Simulation summary

1. Nb2WCrC2 [P4mm], (110) surface, 11.1 Å film: HISS density of states within about 0.2 eV of the Fermi level 0.337 states/eV per atom
2. Au₂Ga₂LaZn [No. 164]: LDA (VWN) density of states within about 0.2 eV of the Fermi level 0.477 states/eV per atom
3. Hf₆P₂Pt(101̄0) surface [No. 189], 12.7 Å thick: MS-B86bl density of states within about 0.2 eV of the Fermi level 0.869 states/eV per atom
4. SmMnSi [P4/nmm], (100) surface, 5.9 Å film: PBEsol density of states within about 0.2 eV of the Fermi level 3.606 states/eV per atom, spin polarisation near the Fermi level 79.78 %, largest spin moment on one atom 5.691 μB
5. LuZn₂(110) surface [No. 74], 7.3 Å thick: HSE06 density of states within about 0.2 eV of the Fermi level 0.423 states/eV per atom
6. AlW, (001)-cut slab, ~12 Å slab cut parallel to the {100} planes of the cubic parent structure: r2SCAN density of states within about 0.2 eV of the Fermi level 0.114 states/eV per atom
7. Li₃O₄Os [No. 12]: r2SCAN-L (remark: not the ground state) density of states within about 0.2 eV of the Fermi level 0.296 states/eV per atom, spin polarisation near the Fermi level 70.25 %, largest spin moment on one atom 1.541 μB
8. Au₂Pt₃(101̄1) surface [No. 166], 9.7 Å thick: r2SCAN density of states within about 0.2 eV of the Fermi level 1.033 states/eV per atom
9. CoNi₂Pt₃ [No. 12]: optB86b-vdW density of states within about 0.2 eV of the Fermi level 1.324 states/eV per atom, spin polarisation near the Fermi level -58.81 %, largest spin moment on one atom 1.800 μB
10. PSeTi, (001)-cut slab, roughly 12 angstroms thick, using the ordered phase's crystallographic axes, outermost selenium atoms replaced by sulfur: r2SCAN density of states within about 0.2 eV of the Fermi level 0.407 states/eV per atom
11. Al₃Rh₇(110) surface [No. 12], 7.8 Å thick: PBEsol density of states within about 0.2 eV of the Fermi level 0.984 states/eV per atom
12. AgPd₄ [No. 71]: PBEsol density of states within about 0.2 eV of the Fermi level 1.704 states/eV per atom